Computed values

GGA-PBEsol gives As1 O8 V1 Y2(100) in I-4m2, no. 119 (10.6 Å thick layer) a VBM depth below vacuum of 7.39 eV.
vdW-DF2 gives Cd1 Ga2 Ge1 O6(001) in C2/c, no. 15 (5.2 Å thick layer) a VBM depth below vacuum of 7.22 eV.
r²SCAN gives the (11-20) surface of CsClF6 in R-3m (14.3 Å film) a VBM depth below vacuum of 7.97 eV.
HSE12+SOC predicts that N4 Nb3 V1(11-20) in P3m1, no. 156 (4.7 Å thick layer) (remark: doubtful) has a VBM depth below vacuum of 3.76 eV.
HISS gives a sheet of AlCl3 a VBM depth below vacuum of 9.50 eV.
r2SCAN+D3(BJ) gives an atomically thin sheet of I2 Mg1 in P3m1, no. 156 (2 monolayers) a VBM depth below vacuum of 6.72 eV.
r2SCAN+D3(BJ) predicts that a sheet of Pt3PdS8 in R-3m (1 layer) has a VBM depth below vacuum of 6.60 eV.
WC predicts that Al4 In1 P1 Sb4(100) in I-4, no. 82 (19.2 Å thick layer) has a VBM depth below vacuum of 4.89 eV.